GGA-PBEsol run on Pu2InSi (P4/mmm) (remark: not the ground state) finished: atomic volume = 21.8 Å³/atom
HSE run on CoI3 (C2/m, no. 12), uniaxial [010] strain of +1.6% finished: theoretical band gap = 1.59 eV
r²SCAN+SOC run on Heusler FeCo2In finished: total magnetic moment per atom = 1.37 μB per atom
PBEsol+DMFT run on Sr3FeNb2O9 (P-3m1, no. 164) finished: highest long-lived on-site d-electron moment in the paramagnetic (PM) phase = 3.788 μB, instantaneous d-shell moment (maximum over sites) = 3.824 μB
MACE-MPA-0 (machine-learned potential) run on Na3ClI2 (Imm2) (remark: doubtful: it relaxed to a cell whose proportions differ from the given one's by over 8%) finished: shear modulus (VRH average) = 2.15 GPa, modulus of elasticity (Hill average) = 6.10 GPa, ν_VRH = 0.420, vL (polycrystal) = 2.491 km/s, transverse acoustic velocity vT in polycrystalline form = 0.924 km/s, Debye temperature from elastic constants = 91.78 K
Hartree-Fock run on pyrite-type PbO2 (Pa-3), +2% uniaxial strain along [111] finished: theoretical Eg^dir = 6.721 eV
LDA run on Ta2WGe2 (P4/mbm, no. 127), -3% equibiaxial strain in (001) finished: electronic density of states near the Fermi level (within about 0.2 eV) = 0.535 states/eV per atom, strain energy = 32.74 meV atom⁻¹, mean in-plane stress σ∥ (positive = tensile) = -11.21 GPa
vdW-DF-cx run on AgCu2I4 (P-42m, no. 111), at p = 1 GPa finished: electronic density of states near the Fermi level (within about 0.2 eV) = 0.727 states/eV per atom
PET-OMat-S (machine-learned potential) run on Ge4S3Te (C2/m, no. 12) finished: B0 = 53 GPa
GGA-PBEsol run on YPt5As (P4/mmm, no. 123) finished: atomic volume = 16.7 Å³/atom
PET-OMat-S (machine-learned potential) run on AgHg2AlS4 (I-42m, no. 121) finished: atomic volume = 24.2 Å³/atom
LDA run on Ca2Au2STeF2 (P4mm) finished: lowest q = 0 optical phonon frequency ν_opt (minus sign if imaginary) = -65.70 cm⁻¹
HSE run on LiO2 (Fm-3m, no. 225) finished: ΔHf = 0.75 eV/atom
r²SCAN run on CaRhInSn (Cmc21, no. 36), at p = 2 GPa finished: electronic density of states near the Fermi level (within about 0.2 eV) = 0.434 states/eV per atom, shear modulus (VRH average) = 37.83 GPa, modulus of elasticity (Hill average) = 98.92 GPa, ν_VRH = 0.307, vL (polycrystal) = 4.341 km/s, transverse acoustic velocity vT in polycrystalline form = 2.288 km/s
SevenNet-0 (machine-learned potential) run on Ba2CaS3 (P-3m1, no. 164) finished: atomic volume = 29.9 Å³/atom
HSE run on Ba2LuBiO6 (R-3) finished: atomic volume = 15.5 Å³/atom
HISS run on ScPtCo2 (P4/mmm, no. 123), udud magnetic order finished: electronic density of states near the Fermi level (within about 0.4 eV) = 0.262 states/eV per atom, maximum local spin moment = 1.659 μB
HSE06@PBE run on KLaSn2O6 (P4/mmm, no. 123), uniaxial [100] strain of -2.4% finished: theoretical band gap = 3.33 eV
PET-OMat-S (machine-learned potential) run on HgMg3Se3Te (P3m1, no. 156) finished: ΔHf = -0.93 eV/atom
rev-vdW-DF2 run on MgSn5O6 (P4mm), at 1.5 GPa finished: dilatation ΔV/V = -5.509 %
r²SCAN run on MgRh4In3 (Cmmm, no. 65) finished: atomic volume = 16.1 Å³/atom
r²SCAN+rVV10 run on Hf4TiSe5Te5 (P3m1, no. 156) finished: electronic density of states near the Fermi level (within about 0.4 eV) = 0.263 states/eV per atom
SCAN run on InGaS3 (P61, no. 169) finished: electron band mass = 0.25 m0
GW (G0W0 from r²SCAN) run on RbAgF6 (R-3) finished: theoretical Eg^dir = 5.413 eV